crystal; symmetry; functional; resistivity times mean free path along worst axis [×10⁻¹⁶ Ω m²]
Ta2Pd9Cu; #123; r2SCAN; 58.0
CaIr2Zn4; #139; r2SCAN; 14.2
YCo3Ge2; P6/mmm; r2SCAN; 35.5
Sr3Mg2Al7; R-3m; r2SCAN; 25.0
Cs3Sc2ThTe6; #12; r2SCAN+rVV10; 98.1
CoIrBi6; #12; r2SCAN+rVV10; 326
TiFeSn; #62; r2SCAN; 41.2
LaMgPtAl; #36; r2SCAN; 27.4